Computed values

r²SCAN+rVV10 predicts that the reaction [C8H17O3P]H* + MoCl5 → [C8H17O3P]MoCl4* + HCl at a full inhibitor layer of octylphosphonic acid (bound by OctPO3H2 → PC8H18O3* + ½ H2; 5.9 per nm²) on bare Mo(110) surface (slab cell with a surface area of 1.54 nm²) (remark: not checked against measurements; from a constrained structure, not a true saddle) has a ΔE‡ relative to the separated reactants of 6.51 eV. transition-state theory on r²SCAN+rVV10 predicts that the reaction [C2H5O]* + MoF6 → F* + [C2H5O]MoF5* at a full inhibitor layer of ethanol (bound by EtOH → C2H5O* + ½ H2; 6.7 per nm²), less one molecule per cell, on bare W(110) surface (1.48 nm² periodic slab, gas held at 10 Pa) (remark: not checked against measurements; each molecule is taken to wait as the bound ion; from a constrained structure, not a true saddle; other bonds change too; the adsorbed precursor is ionized, so this holds only at about one per cell; the reference layer relaxed to a lower form; the top is only an upper limit; the top may be a constrained point on the way into the layer; with estimated vibrations) has a log10 of the net rate per site in s⁻¹ at 250 °C, for this reaction in the absence of competing ones of 4.1, a log10 of the net rate per site in s⁻¹ at 400 °C, for this reaction in the absence of competing ones of 4.1 and a log10 of the net rate per site in s⁻¹ at 550 °C, for this reaction in the absence of competing ones of 4.1. transition-state theory on ωB97M-V//r²SCAN+rVV10 gives the reaction Hf(NEtMe)4 → HfC12H32N4(H)* (in which the surface's O-H bond parts, with what it took from the surface in brackets; Hf(NEtMe)4 = tetrakis(ethylmethylamido)hafnium) at a full inhibitor layer of aniline (bound by aniline + OH* → C6H6N* + H2O; 4.2 per nm²), less one molecule per cell, on non-crystalline HfO₂ with 6.7 surface OH groups per square nanometer (1.19 nm² periodic slab, gas held at 10 Pa) (remark: not checked against measurements; one patch of a glass that a learned potential made; with estimated vibrations) a log10 of the backward rate constant (s⁻¹) at 250 °C of 9.1. transition-state theory on r²SCAN+rVV10 gives bis(ethylcyclopentadienyl)ruthenium adsorbed on a full inhibitor layer of CF3C2H4SH (bound by CF3C2H4SH → C3H4SF3* + ½ H2; 5.7 per nm²) on bare Ru(0001) surface (1.57 nm² periodic slab, gas held at 10 Pa) (remark: not checked against measurements; with estimated vibrations) a lg θ_eq for molecular adsorption at 250 °C, with no reactions considered of -9.9.